Computed values

According to PBEsol, trigonal Au2 N3 Ti4 (space group P-3m1, trigonal) has a magnetization M of 0.00 μ_B/atom.
At the r2SCAN level, the neutral nitrogen vacancy in tetragonal Eu1 Li1 N1 (space group P42/mmc, tetragonal) shows a vacancy-induced change in total magnetic moment of 1.14 μ_B.
At the r2SCAN+rVV10 level, CrSn2O4(PO4)2 (space group P-1) shows a cell volume per atom of 14.0 Å3/atom.
At the r2SCAN+rVV10 level, tetragonal As1 Cd1 Cs1 (space group P4/nmm, tetragonal) shows a crystallographic density Dx of 5.75 g/cc, a formation energy with respect to competing phases of -88 meV/atom and an energy of cohesion of 2.29 eV per atom.
At the r2SCAN level, orthorhombic Hg5 Pd3 Te2 Y2 (space group Amm2, orthorhombic) shows a cell volume per atom of 22.8 Å3/atom.
According to r2SCAN, LaOsIrB2 (space group Fdd2) has a cell volume per atom of 15.4 Å3/atom.
According to r2SCAN, tetragonal C1 Cr1 Nb1 (space group P4/nmm, tetragonal) has a G of 154 GPa and a Young modulus of 359 GPa.
At the r2SCAN+rVV10 level, a (001)-oriented tetragonal N1 O4 Sr4 Th1 surface (space group I4/mmm, tetragonal) shows a surface formation energy of 0.55 J/m2.
According to r2SCAN+rVV10, the neutral chlorine vacancy in tetragonal Ca2 Cl3 Na1 Ni1 (space group P4/mmm, tetragonal) has a vacancy-induced change in total magnetic moment of 1 μ_B.
According to r2SCAN, Al3VO6 (space group P2) has an E_f of -3.10 eV per atom.
According to PBEsol, monoclinic O32 Pt1 Si15 (space group C2/m, monoclinic) has a crystallographic density Dx of 4.85 g/cc and a formation energy with respect to competing phases of 86 meV/atom.
According to r2SCAN, MgNb12InSi4C6 (space group P-6) has a cell volume per atom of 14.5 Å3/atom.
According to r2SCAN, cubic Ni1 Pd1 Ti6 (space group Pm-3, cubic) has a cell volume per atom of 15.5 Å3/atom.
At the r2SCAN+rVV10 level, tetragonal La1 Sb1 Sr3 Te3 (space group P4/mmm, tetragonal) shows a fractional area of the dominant set of symmetry-equivalent faces on the Wulff polyhedron of 68 % and a flatness of the equilibrium crystal shape of 1.
According to r2SCAN, tetragonal Cs1 Fe1 Os1 Sc4 Te2 (space group P4/mmm, tetragonal) has a crystallographic density Dx of 5.59 g/cc, a formation energy with respect to competing phases of 43 meV/atom and an energy of cohesion of 4.59 eV per atom.
According to BEEF-vdW, tetragonal Ir1 Mo1 (space group P4/mmm, tetragonal) (compare: structure) has an E_f (BEEF-vdW) of -0.296 eV per atom, a σ(ΔEf) over the BEEF-vdW ensemble of 0.046 eV per atom, an uncertainty in the energy above the trial's reported lower-energy polymorph of 6 meV/atom and an ensemble probability of being more stable than the lower-energy structure reported in its trial of 0.00 %.